Task: estimate the DFT (r2SCAN) result for the (100) surface of monoclinic GeNiTa2 in P21/m (spin-paired calculation).
Answer: vacuum work function 4.61 eV

Task: estimate the DFT (r2SCAN) result for the (110) surface of DyTaN2 in Pnma.
Answer: vacuum work function 3.17 eV

Q: What does DFT (r2SCAN) give for the (10-14) surface of rhombohedral Hf4N5Nb in R-3m?
A: The vacuum work function is 3.47 eV.

Q: What does r2SCAN+rVV10 give for the (111) surface of tetragonal AgCu4Sc5 in P4/mmm?
A: The vacuum work function is 3.56 eV.